Computed values

We ran HSE06 (relaxed in HSE06) on H_i defect in amorphous In-Hf oxide, cation ratio In:Hf = 5:1 (remark: a learned potential made the glass; not checked against measurements; the RPA puts such levels lower in energy) and found that its inter-sample SD of the (+1/-1) defect transition level from each charge state's minimum-energy site (non-hydride configurations excluded at q = -1) is 0.12 eV.